DFT results

crystal & space group & case & functional & remark & result \\
\hline
hexagonal C$_2$SiTi$_3$ & P6$_3$/mmc & r2SCAN lattice parameters and atomic positions & LAK + Boltzmann transport with a constant mean free path & the same calculation in r2SCAN missed its lab check & Hall carrier concentration n$_H$ at 295 K (from the magnitude of the mean R$_H$) 4.21 ×10²² cm⁻³; 295 K Hall mobility per nm of MFP 0.999 cm² V⁻¹ s⁻¹ \\
antipolar orthorhombic (Pbca) ZrO2 with Ba on 3.12% of the cation sites and compensating vacancies on 1.56% of the O sites & - & clamped to the polar phase's (001) plane at 0% biaxial strain, in its own lowest orientation, one quasi-random Zr31BaO63 cell & r²SCAN+rVV10 & not checked against measurements & ΔE relative to the polar Pca2_1 film -13.1 meV per formula unit \\
hydroxylated anatase TiO$_2$(001) surface with 4.7 terminal OH per square nanometre & - & etch step HCl(g) → Cl (on 1 Ti) + H (on 1 O) (HCl splitting its H-Cl bond, starting over Ti and O), in-plane supercell area: 1.28 nm2 & r²SCAN+rVV10 & - & chlorine-hydrogen distance in the transition-state geometry, for the bond that breaks 1.47 Å; ω$_{imag}$ at the TS, lower bound on its absolute value 451 1/cm \\
a-In-Sn-Zn-O with an In:Sn:Zn atomic ratio of 4:1:1 & - & - & DD-RSH-CAM (Thomas-Fermi range) & a learned potential made the glass; not checked against measurements; this method's gaps are too wide, to judge by measurements on In-Ga-Zn oxides; larger cells give narrower gaps & theoretical band gap with tail states 3.38 eV \\
amorphous indium gallium zinc oxide with an atomic ratio of In:Ga:Zn = 3:1:1 & - & In atom (with a share of the trapped electrons; neighbours O at 2.12, 2.23, 2.25 and 2.28 Å; H at 2.03 Å; nearest metal Ga at 2.76 Å; 1.98 Å from the defect) at an O vacancy holding one H (charge -1; as H on metal; the missing O was bonded to 3 In and 1 Ga; nearest metals Ga at 1.4 Å, In at 2.0 Å, In at 2.5 Å, In at 3.6 Å and Ga at 3.9 Å) & HSE06 on r²SCAN geometries & such values missed their lab check, which had only other elements; a learned potential made the glass; metals trap two of the electrons, and in HSE06 such forms are almost never as stable as charge +1 & ¹¹⁵In nuclear quadrupole coupling constant (C_Q) 230 MHz; quadrupolar asymmetry 0.52 \\
monoclinic ZrO2 & P21/c & Mg on Zr's site next to interstitial H, charge -1, C1 symmetry, local vibrational mode: the highest of 2, mainly a stretch of O-H & r2SCAN meta-GGA & rough, as the stretch pulls hard on its neighbours & deuterium isotopic shift Δν in the harmonic approximation (D substituted for the defect H) -881.2 1/cm; ratio of harmonic wavenumbers before and after replacing the H atom in the defect with deuterium 1.372; ¹⁶O → ¹⁸O isotope shift of the harmonic frequency for an O atom 0.99 Å from the defect H atom -10.9 1/cm \\
reaction Mo(N(CH3)2)2* + H* → Mo(N(CH3)2)* + HN(CH3)2* on Mo(111) & - & - & RPBE//rev-vdW-DF2 & a lower minimum lies just before the saddle & reaction barrier referenced to the separately adsorbed reactants 1.40 eV \\
substitutional F on the O site in amorphous In-Ga-O (In:Ga = 1:5) & - & charge state +1, fluoride ion, F–Ga bond lengths 1.91 and 1.97 Å & r2SCAN meta-GGA & a learned potential made the glass & highest local vibrational mode frequency of the defect (harmonic, frozen host) 428 1/cm; Bader charge on that F atom -0.78 e \\
gaseous CCl2Br & - & name: bromodichloromethyl radical & B2GP-PLYP-D3(BJ)//ωB97X-D3(BJ) & - & AIE 7.91 eV \\
adsorbed WF$_6$ on alpha-quartz SiO$_2$(0001), 9.7 geminal SiOH/nm² & - & not dissociated, surface concentration 0.70E14 cm-2 & r²SCAN+rVV10 & - & surface distortion energy 0.00 eV; adsorbate preparation energy 0.00 eV; interaction energy between the deformed adsorbate and the deformed surface -0.34 eV; nonlocal dispersion contribution to the adsorption energy -0.21 eV \\
dissociative ionization of gas-phase NBr$_3$ by electron impact to give NBr$_2$⁺ + Br + 2e⁻ & - & - & r²SCAN-D4//ωB97X-D3(BJ) & not checked against measurements & minimum energy thermochemically required for the reaction at 0 K 10.60 eV \\
amorphous InGaZnO$_4$ quenched at 3 K/ps & - & In atom (bonded to 5 O at 2.04 to 2.37 Å), non-defective cell, melt-quench realization 1 & r2SCAN meta-GGA & such values missed their lab check, which had only other elements; a learned potential made the glass & ¹¹⁵In nuclear quadrupole coupling constant (C_Q) -318 MHz; quadrupolar asymmetry 0.71 \\
hexagonal Ru & P6$_3$/mmc & Hf diffusion via vacancies, replacing ruthenium, with a ruthenium-site vacancy as its partner & r2SCAN meta-GGA & not checked against measurements & activation energy for migration in three dimensions 2.28 eV; E$_{saddle}$,max (solute hops) − E$_{min}$ (solute–vacancy pair) 0.65 eV; solute–vacancy binding energy (positive = attractive) 0.35 eV \\
Al(C$_2$H$_5$)F$_2$_ads → Al(C$_2$H$_5$)F_ads + F_ads on aluminum-terminated Al$_3$Ta(110) & - & - & RPBE//rev-vdW-DF2 & this method puts whole depositions too far uphill & reaction energy with each species adsorbed separately 0.65 eV \\
sapphire (Al$_2$O$_3$) & - & substitutional Ir impurity at the Al site (IrAl), μ$_{tot}$(q = +3) = 3 μB, μ$_{tot}$(q = +2) = 2 μB & r2SCAN meta-GGA & one charge would lose its carrier to a band & mass-weighted displacement ΔQ between charge states +3 and +2 0.91 amu^½ Å; largest atom displacement on changing charge state, +3/+2 0.08 Å \\
gaseous ZnMeCl & - & name: chloro(methyl)zinc & CCSD(T)//ωB97X-D3(BJ) & - & vertical IP 10.99 eV \\